Relaxed structures from a DFT study of these cases:
- bulk wurtzite Al0.86Sc0.14N; ordered alloy with zigzag chains of the rarer cation, stress-free
- bulk rock-salt NbN; stress-free
- a shorted capacitor of wurtzite Al0.86Sc0.14N (0001) between Nb-ended NbN(111) electrodes; 8 cation planes thick, ordered alloy with zigzag chains of the rarer cation, rock-salt NbN strained to fit the film, abrupt single-domain model

They can include metastable forms, forms that only their symmetry keeps from distorting, and reference structures, such as a clean host or a free molecule. Many lattices were held, and may come from another functional. Learned potentials proposed many of the starting structures, and made any amorphous part.

A periodic stack of film and electrode (48 Al, 77 N, 28 Nb and 8 Sc atoms), relaxed in r2SCAN+rVV10 with its third lattice vector free:
161
Lattice="8.3742 0 0 -4.2013 7.2682 0 0.4249 3.4937 30.0049" pbc="T T T"
N 5.351 1.054 1.837
N 2.472 2.278 1.832
N -0.578 3.07 1.831
N 4.828 4.162 1.834
N 1.814 5.169 1.835
N -1.036 6.09 1.852
N 4.047 7.23 1.959
Sc 1.877 0.352 2.344
Al 7.13 1.401 2.444
Al 1.187 3.49 2.447
Al -1.752 4.463 2.429
Al 3.575 5.466 2.443
Al 0.672 6.552 2.441
Al 4.225 2.477 2.457
N 7.068 1.503 4.314
N 4.214 2.428 4.333
N 1.164 3.441 4.333
N -1.778 4.515 4.323
N 3.553 5.351 4.317
N 0.678 6.561 4.331
N -2.238 7.641 4.476
Al 5.353 1.047 4.934
Al 2.445 2.149 4.935
Al -0.615 3.136 4.933
Al 4.829 4.116 4.934
Al 1.792 5.135 4.939
Al -1.098 6.191 4.925
Sc 4.139 7.248 4.885
N 5.35 1.041 6.826
N 2.472 2.257 6.808
N -0.579 3.08 6.823
N 4.857 4.161 6.826
N 1.809 5.172 6.823
N -1.041 6.091 6.8
N 4.058 7.228 6.997
Al 7.116 1.413 7.433
Al 4.232 2.468 7.435
Al 1.193 3.485 7.429
Al -1.738 4.466 7.429
Al 3.574 5.444 7.434
Al 0.671 6.552 7.427
Sc -2.305 7.622 7.365
N 7.061 1.512 9.3
N 4.213 2.427 9.323
N 1.166 3.436 9.325
N -1.772 4.524 9.324
N 3.549 5.338 9.305
N 0.671 6.559 9.325
N -2.228 7.639 9.465
Sc 4.137 7.249 9.833
Al 2.446 2.144 9.93
Al -0.614 3.133 9.926
Al 4.829 4.116 9.925
Al 1.79 5.133 9.931
Al -1.099 6.196 9.935
Al 1.154 8.316 9.926
N 2.465 2.237 11.805
N -0.58 3.073 11.821
N 4.854 4.167 11.823
N 1.806 5.175 11.823
N -1.056 6.104 11.81
N 1.159 8.314 11.824
N 4.048 7.232 11.918
Al 4.228 2.465 12.413
Al 1.194 3.48 12.41
Al 6.642 4.463 12.42
Al 3.582 5.475 12.418
Al 0.662 6.564 12.416
Sc -2.352 7.613 12.39
Al 2.934 8.661 12.438
N 4.209 2.431 14.298
N 1.179 3.434 14.299
N 6.627 4.507 14.315
N 3.573 5.394 14.295
N 0.659 6.581 14.312
N 2.904 8.74 14.329
N -2.303 7.616 14.507
Al 2.439 2.131 14.917
Al -0.584 3.125 14.926
Al 4.842 4.125 14.882
Al 1.793 5.138 14.871
Al -1.107 6.197 14.933
Al 1.157 8.337 14.91
Sc 4.109 7.228 15.07
N 1.825 5.179 16.731
N 2.474 2.218 16.771
N 7.852 3.067 16.847
N 4.903 4.176 16.762
N -1.023 6.119 16.797
N 1.17 8.363 16.815
N 3.984 7.18 17.329
Al 4.213 2.519 17.435
Al 1.278 3.506 17.449
Al 6.699 4.476 17.446
Al 0.722 6.585 17.401
Al 3.556 5.3 17.506
Sc -2.277 7.608 17.524
Al 2.884 8.747 17.564
Nb 3.67 7.008 19.699
Nb 2.956 3.91 20.043
Nb 8.311 2.876 20.086
Nb 1.096 8.971 20.062
Nb 5.86 4.884 20.212
Nb 0.534 5.952 20.191
Nb -1.895 8.076 20.32
N 1.895 7.264 21.031
N 6.478 3.022 21.144
N 3.971 5.391 21.224
N -1.268 6.276 21.202
N 4.553 8.364 21.163
N 1.209 4.288 21.255
N -0.619 9.5 21.251
Nb 4.757 3.615 22.34
Nb -2.514 9.752 22.348
Nb -0.721 4.493 22.36
Nb 5.285 6.667 22.373
Nb 0.004 7.684 22.416
Nb 2.839 8.606 22.434
Nb 2.259 5.762 22.556
N 2.951 3.913 23.645
N 8.268 2.835 23.735
N 5.881 4.965 23.749
N 0.344 5.891 23.686
N 1.136 9.072 23.706
N 3.611 7.033 23.765
N -1.822 8.085 23.757
Nb 1.242 4.379 25.004
Nb 1.716 7.15 24.964
Nb -0.538 9.558 25.019
Nb 6.37 3.208 25.078
Nb 3.977 5.265 25.05
Nb -1.227 6.292 25.093
Nb 4.647 8.456 25.064
N -2.386 9.815 26.055
N 7.749 4.429 26.162
N 5.279 6.725 26.187
N 0.049 7.749 26.25
N 2.725 8.614 26.232
N 4.649 3.81 26.467
N 2.426 5.705 26.53
Nb 4.188 9.943 27.191
Nb 0.432 5.82 27.34
Nb -1.743 8.135 27.311
Nb 1.036 9.31 27.31
Nb 6.075 5.167 27.379
Nb 2.672 3.814 27.513
Nb 3.746 7.223 27.528
N 7.445 5.077 29.175
N 3.927 8.786 29.186
N 4.61 5.907 29.251
N 1.577 6.93 29.281
N 1.111 10.027 29.386
N -1.399 8.036 29.466
N 2.475 3.892 29.607
Sc 0.413 3.51 29.78
Al 5.246 7.605 29.948
Al 5.756 4.519 29.977
Al 2.856 5.668 29.981
Al -0.227 6.677 29.955
Al 2.207 8.609 29.967
Al -0.66 9.664 29.972
